the strontium selenide Sr2Se3 (space group I41md, #109) (at 4 GPa) was studied in PBEsol, where its volume per atom equals 24.8 Å³/atom.

Ta3Ni intermetallic (space group P4/mmm, #123) was studied in HSE06 (remark: doubtful), where its DOS near EF (about ±0.2 eV) equals 0.754 states/eV per atom and its ⟨vF⟩ equals 3.484 10⁵ m/s.

Ta2SiGe (space group P2/m, #10) was studied in PET-OMAD-S (machine-learned potential), where its volume per atom equals 16.0 Å³/atom.

the calcium aluminum selenide CaAl2Se4 (space group I-4, #82) was studied in LDA, where its hole effective mass (harmonic mean over directions) equals 0.922 m_0.

Ir6SiGe (space group I-42m, #121) was studied in HSE06, where its volume per atom equals 13.8 Å³/atom.

Within r2SCAN50+SOC, AgHTe (space group P21/m, #11) (on the lattice of NaHTe) is found to have a calculated bandgap energy of 3.61 eV.

Hf2Ge (space group I4/mcm) (-2% biaxial strain in the (001) plane) was studied in HISS (remark: without LO-TO splitting), where its top zone-centre optical mode equals 258 1/cm.

KNa2VO4 (space group I-42m) (at 2.5 GPa) was studied in PET-OMat-S (machine-learned potential), where its volume per atom equals 15.0 Å³/atom.

Within PBEsol, BeZnSi2SbP3 (space group P1) is found to have an E_form of -0.20 eV/atom.

Y2Hf2GeSi (space group P4mm, #99) was studied in PET-OMat-S (machine-learned potential), where its G_VRH equals 40.05 GPa, its polycrystalline Young's modulus (Hill) equals 103.8 GPa, its elastic stiffness c11 equals 116.5 GPa, its elastic stiffness c12 equals 80.47 GPa, its elastic stiffness c13 equals 53.57 GPa and its elastic stiffness c33 equals 152.4 GPa.

Sc3WZn2 intermetallic (space group P4/mmm, #123) was studied in r2SCAN+D3(BJ)-ATM, where its volume per atom equals 18.3 Å³/atom.

Ta3Mo intermetallic (space group Immm, #71) (on the lattice of Zr3Mo) was studied in PBEsol, where its DOS near EF (about ±0.2 eV) equals 1.067 states/eV per atom and its ⟨vF⟩ equals 4.003 10⁵ m/s.